First-principles data

Within DFT (r2SCAN), high quartz (SiO₂) (-0.75% uniaxial strain along [1-100]) is found to have a strain averaged over the two transverse directions of 0.242 %. Within PBE+D3(BJ), WVS₂Se₂ (P6̄m2) (+1% uniaxial strain along [1-100]) is found to have a strain averaged over the two transverse directions of -0.190 %. In₃GaAl₂N₆ (P3m1) (-1% uniaxial strain along [0001]) was studied in DFT (PBEsol), where its strain averaged over the two transverse directions equals 0.289 %. Within DFT (PBE), anatase TiO₂ (+0.5% uniaxial strain along [110]) is found to have a strain averaged over the two transverse directions of -0.209 %. MgNb₂O₆ (P4̄2₁m) (+1.5% uniaxial strain along [110]) was studied in DFT (PBE), where its strain averaged over the two transverse directions equals -0.224 %. Within PBE+D3(BJ), 2H-WSe2 (P63/mmc) (-3% uniaxial strain along [0001]) is found to have a strain averaged over the two transverse directions of 0.221 %. Within rev-vdW-DF2, W₂S₃Te (P3m1) (+1% uniaxial strain along [1-100]) is found to have a strain averaged over the two transverse directions of -0.183 %. Within DFT (r2SCAN), Ca₂H₃PO₆ (P6̄2m) (+2.4% uniaxial strain along [0001]) is found to have a strain averaged over the two transverse directions of -0.409 %. TiW₂MoS₈ (P3m1) (+1.5% uniaxial strain along [11-20]) was studied in PBE+D3(BJ), where its strain averaged over the two transverse directions equals -0.288 %. Ba₂FeTaO₆ (P4/mmm) (-1.5% uniaxial strain along [110]) was studied in DFT (r2SCAN) (remark: not the ground state), where its strain averaged over the two transverse directions equals 0.464 %. Within DFT (PBEsol), MgZnO2 (R-3m) (-1.5% uniaxial strain along [0001]) is found to have a strain averaged over the two transverse directions of 0.369 %. Tl4V2O7 (P-3m1) (-1% uniaxial strain along [1-100]) was studied in DFT (PBE), where its strain averaged over the two transverse directions equals 0.456 %. Within PBE+D3(BJ), In3Ga4AlSe8 (P3m1) (-1% uniaxial strain along [1-100]) is found to have a strain averaged over the two transverse directions of 0.248 %. Sc₂In₂AlN₅ (R3m) (-0.75% uniaxial strain along [0001]) was studied in DFT (PBEsol), where its strain averaged over the two transverse directions equals 0.150 %. Within DFT (PBEsol), CoPd (P-6m2) (+0.75% uniaxial strain along [0001]) is found to have a strain averaged over the two transverse directions of -0.193 %. Within DFT (PBEsol), CdZrO₃ (R3c) (+3% uniaxial strain along [1-100]) is found to have a strain averaged over the two transverse directions of -1.108 %.